Simulation summary

When Li4H8O4I2BrCl in Pm is calculated with r2SCAN (remark: doubtful: it includes the strain energy of another functional's geometry), the energy of mixing from Li4H8O4Br3Cl and Li4H8O4I3Cl in the Pm structure is 5.493 meV/atom.